With r²SCAN shifted to the HSE06 gap, we obtain for PbCuScSeS2 (space group Cmcm) a n_∞ of 3.06, a high-frequency dielectric constant of 9.39, a refractive index at 589 nm of 3.55, a long-wavelength birefringence of 0.095, a Δn at 589 nm of 0.186 and an E_onset (direct absorption, α = 1/μm) of 2.16 eV.